Simulation summary

Al6Pt5 [Immm, #71]; DFT-LDA; DOS near EF (about ±0.4 eV): 0.310 states/eV per atom
tin ditelluride [P-6m2, #187]; r2SCAN-L (remark: doubtful); DOS near EF (about ±0.4 eV): 0.552 states/eV per atom
Hf2Sn3Te10 [P-3m1], +2% biaxial strain in the (0001) plane; r2SCAN+rVV10; DOS near EF (about ±0.4 eV): 0.291 states/eV per atom
ordered NbTe1.75Se0.25 [Cm, #8]; TPSS; DOS near EF (about ±0.4 eV): 0.768 states/eV per atom
Mg2Pd5Ag3Au2 [Cm]; HSEsol; DOS near EF (about ±0.4 eV): 0.255 states/eV per atom
Zr2CrWTa4C8 [P-1], +3% biaxial strain in the (001) plane; DFT (PBEsol); DOS near EF (about ±0.4 eV): 0.367 states/eV per atom; spin polarisation near the Fermi level: 5.01 %; maximum local spin moment: 1.966 μB; strain energy Es: 37.18 meV per atom; mean in-plane normal stress in the tension-positive convention: 17.13 GPa
Mo3ReS7Se [P3m1, #156]; DFT (r2SCAN); DOS near EF (about ±0.4 eV): 0.307 states/eV per atom; spin polarisation near the Fermi level: 25.02 %; maximum local spin moment: 0.582 μB
CeAs5 [P21/m]; DFT (PBEsol); DOS near EF (about ±0.4 eV): 1.623 states/eV per atom; spin polarisation near the Fermi level: 32.11 %; maximum local spin moment: 0.382 μB
Al8Ni2Pt3AgIr2 [Amm2, #38]; optB88-vdW; DOS near EF (about ±0.4 eV): 0.334 states/eV per atom
GaNiMgO4 [Imma, #74], +1% biaxial strain in the (100) plane; DFT (r2SCAN); DOS near EF (about ±0.4 eV): 0.141 states/eV per atom; spin polarisation near the Fermi level: 99.42 %; maximum local spin moment: 0.912 μB; strain energy Es: 2.086 meV per atom; mean in-plane normal stress in the tension-positive convention: 3.620 GPa
NiPdZn10 [Imm2]; hybrid DFT (HSE06); DOS near EF (about ±0.4 eV): 0.240 states/eV per atom
MnPt7 [I4/mmm], +2.25% uniaxial strain along [001], other dimensions held; DFT (PBEsol); DOS near EF (about ±0.4 eV): 1.157 states/eV per atom; maximum local spin moment: 3.870 μB
MnMg6As2 [P-62m, #189], P-62m order with 50% unlike pairs; DFT (r2SCAN); DOS near EF (about ±0.4 eV): 0.406 states/eV per atom; spin polarisation near the Fermi level: -62.52 %; maximum local spin moment: 4.032 μB
CdMnHf2C [P4/mmm, #123]; PBEsol+SOC; DOS near EF (about ±0.4 eV): 0.581 states/eV per atom
ordered Ba2.5Sr0.5LaCd4 [I4/mmm, #139]; DFT (PBEsol); DOS near EF (about ±0.4 eV): 0.833 states/eV per atom
GePb6C6Sn [R3m]; optB88-vdW; DOS near EF (about ±0.4 eV): 0.281 states/eV per atom
Mn3PtPdNi7 [Fmmm]; DFT (PBEsol); DOS near EF (about ±0.4 eV): 1.091 states/eV per atom; spin polarisation near the Fermi level: 15.41 %; maximum local spin moment: 3.285 μB
Sc3GeN2 [P63/mmc, #194], at 6 GPa; AM05; DOS near EF (about ±0.4 eV): 0.196 states/eV per atom
CdPt2Cr [P4/mmm, #123]; DFT (r2SCAN); DOS near EF (about ±0.4 eV): 0.670 states/eV per atom; maximum local spin moment: 3.004 μB
Cu2SrO3 [Pmmn, #59], -3% uniaxial strain along [001]; DFT (PBEsol); DOS near EF (about ±0.4 eV): 0.306 states/eV per atom; strain energy Es: 4.110 meV per atom; uniaxial stress σ (positive in tension): -3.106 GPa
Hf15Co [Cmmm]; DFT (PBEsol); DOS near EF (about ±0.4 eV): 1.403 states/eV per atom
Al4IrCo5WTi [Pmmm, #47]; optPBE-vdW; DOS near EF (about ±0.4 eV): 0.626 states/eV per atom; spin polarisation near the Fermi level: 4.84 %; maximum local spin moment: 0.801 μB
Ag4AuPdLa2 [P1, #1], P1 order with 67% unlike pairs; DFT (r2SCAN); DOS near EF (about ±0.4 eV): 0.376 states/eV per atom; energy per atom referenced to the C2 atomic arrangement: 0.770 meV per atom
PtMn5 [Cmmm, #65], +3.38% shear strain between [001] and [100]; LDA (VWN); DOS near EF (about ±0.4 eV): 1.126 states/eV per atom; maximum local spin moment: 2.206 μB